DFT results

At the ωB97X-D3(BJ) level, gaseous CuF(NH2) (name: amidofluorocopper) shows a copper–fluorine distance of 1.752 Å, a copper–nitrogen distance of 1.760 Å and a θ(F–Cu–N) of 180 deg. At the r²SCAN level, Cu on one Al site paired with F displaced from the center of a second, vacant Al site in aluminum (Fm3̄m) (108-site supercell) shows a Cu–F distance in the lowest-energy configuration found of 2.40 Å.